crystal  method  remark  ω<sub>max</sub>(Γ) [cm-1]
stannite-type CuZn<sub>2</sub>GaS<sub>4</sub>  DFT (PBEsol)  without LO-TO splitting  352